trigonal Ba3Cu2Zn2Sb4 (barium copper zinc antimonide) (#164) by r2SCAN+rVV10 => optical reflectivity R at 450 nm 39 %, optical reflectivity R at 550 nm 43 %, optical reflectivity R at 633 nm 48 %, optical reflectivity R at 650 nm 48 %
ScMgInGa (Pmmm) by r²SCAN => Fermi-level DOS projected onto Sc 3d orbitals (per eV per Sc atom) 0.62, Fermi-level DOS projected onto In 5s orbitals (per eV per In atom) 0.030, Fermi-level DOS projected onto In 5p orbitals (per eV per In atom) 0.21, Fermi-level DOS projected onto Ga 4s orbitals (per eV per Ga atom) 0.029, Fermi-level DOS projected onto Ga 4p orbitals (per eV per Ga atom) 0.19
orthorhombic intermetallic ThTcAl (#62) by r²SCAN => average QTAIM atomic volume of Th 23.7 Å^3, average QTAIM atomic volume of Tc 26.9 Å^3, average QTAIM atomic volume of Al 11.7 Å^3
HfP2Se6 (R3) by r2SCAN+SOC => valence-band spin splitting 56 meV, spin splitting of the conduction band 74 meV
La3AgGeSe7 (P63) by r2SCAN+rVV10 => cell volume per atom 26 Å³ per atom
monoclinic C14H9F5N2O2 (#4) by r2SCAN+rVV10 => electron effective mass m_n* (density of states) 14 m_0, effective DOS N_c (T = 300 K) 1.3e+21 per cm³, CB1–CB2 separation 0.00 eV, m_h* 15 m_0, density-of-states mass m_d* for holes 15 m_0, valence-band effective DOS at room temperature 1.4e+21 per cm³
FeSeS (Pmn21) by r²SCAN => hole effective mass along the b axis 0.64 m_0, effective mass of holes in the c direction 1.4 m_0, hole effective mass along [100] 1.5 m_0
rhombohedral CaUAs2 (calcium uranium arsenide) (#166) by r2SCAN+rVV10 => m_e* 1.80 m_0